Compound & Space group & System & Functional & Remark & Result \\
\hline
PbLa2I8 & C2/m & - & r2SCAN+rVV10 & - & V/N 41.2 A^3/atom \\
InO$_4$Sb & P2$_1$/c & hydrogen at an interstitial site (H$_\text{i}$), defect formation energy minimized over growth conditions & r2SCAN with HSE06 band edges & - & defect formation energy at the valence band maximum (q = +1) -2.14 eV; defect formation energy at the valence band maximum (q = 0) 0.57 eV \\
Cu$_2$ZnSiSe$_{0.417}$S$_{3.583}$ & Pmn2$_1$ & random solid solution & r2SCAN & - & heat of formation -0.66 eV/atom \\
Ba$_2$LaO$_6$Ta & C2/m & nitrogen-on-oxygen substitution (N$_\text{O}$), 8j site at (0.04, 0.27, 0.31) & r2SCAN with HSE06 band edges & further charges may be stable & N$_{unpaired}$ (q = +3) 0.00; N$_{unpaired}$ (q = +2) 1; N$_{unpaired}$ (q = +1) 0.00; N$_{unpaired}$ (q = -1) 0.00 \\
(131)-oriented Hf$_5$N$_6$Ti surface & C2/m & terminated by Hf5N6Ti over Hf5N6Ti & r2SCAN & - & WF 2.17 eV \\
RbAg3Te2 & C2/m & (001) surface, ending in Rb over Te & r2SCAN+rVV10 & - & γ$_{surf}$ 0.33 J/m^2 \\
BaAg2 & P6/mmm & (10-11) surface, ending in Ag over Ba & r2SCAN & - & WF 2.76 eV \\
zinc-blende SiGe & F-43m & Sb on Si's site next to a vacancy of Ge, an ordered alloy & r2SCAN & Sb_Si–v_Ge(-1) can rearrange into a lower defect; Sb_Si–v_Ge(-2) can rearrange into a lower defect; Sb_Si–v_Ge can rearrange into a lower defect & charge-state transition level (−1/−2) referenced to the VBM 0.90 eV \\